{"compound": "H interstitial in 3:1:2 (In:Hf:Zn) amorphous In-Hf-Zn oxide", "system": "N = 145 atoms, sample 1, E_F − E_CBM = 0, with respect to ½H2", "method": "DD-PBE0", "remark": "a learned potential made the glass; the activation energy is too high, to judge by measurements on In-Ga-Zn oxides", "lowest formation energy plus long-range migration barrier (charge +1) [eV]": 0.69}
{"compound": "H interstitial in 3:1:2 (In:W:Zn) amorphous In-W-Zn oxide", "system": "N = 155 atoms, sample 2, E_F − E_CBM = 0, with respect to ½H2", "method": "HISS", "remark": "a learned potential made the glass; the activation energy is too high, to judge by measurements on In-Ga-Zn oxides", "lowest formation energy plus long-range migration barrier (charge +1) [eV]": 0.88}
{"compound": "H interstitial in 3:1:2 (In:Al:Zn) amorphous In-Al-Zn oxide", "system": "N = 154 atoms, sample 5, E_F − E_CBM = 0, with respect to ½H2", "method": "HSE06", "remark": "a learned potential made the glass; the activation energy is too high, to judge by measurements on In-Ga-Zn oxides", "lowest formation energy plus long-range migration barrier (charge +1) [eV]": 0.27}
{"compound": "H interstitial in 1:3:6 (In:Ga:Zn) amorphous In-Ga-Zn oxide", "system": "N = 154 atoms, sample 1, E_F − E_CBM = 0, with respect to ½H2", "method": "DD-PBE0", "remark": "a learned potential made the glass; the activation energy is too high, to judge by measurements", "lowest formation energy plus long-range migration barrier (charge +1) [eV]": 0.81}